## interstitial C at the coincidence interface of tetragonal MoSi2(110) with N-terminated WC-type TaN(0001), one solute atom per 0.71 nm², matched at 4:9 surface cells, rotated by 0.1°, TaN strained by 2.8% and 2.5%
PBEsol results
remark: not checked against measurements; an idealized interface, with no sites tried inside the TaN
segregation energy from an interstitial site in bulk MoSi2 (negative if bound) (most stable site): -3.68 eV